| crystal | system | theory | remark | infrared intensity (per cell, field normal to the surface) [km/mol] |
|---|---|---|---|---|
| α-cristobalite SiO2(101) with 4.9 single silanols per nm² | band of the antisymmetric Hf-N stretch of N bonded to two C and Hf (mixed with the rock of CH3 bonded to N; symmetric N-C stretch of CH3 bonded to N; one mode per cell) at the reacting site after the step Mg-O-H* + Hf(NMe2)4 → Mg-O-Hf(NMe2)3* + HNMe2 (earlier: MgCp2 binds at O-H and loses Cp as CpH, then H2O replaces the grafted group's Cp with OH, releasing CpH), 1.6 nm² cell | r²SCAN+rVV10 | not checked against measurements; the product may have lower forms | 4.5 |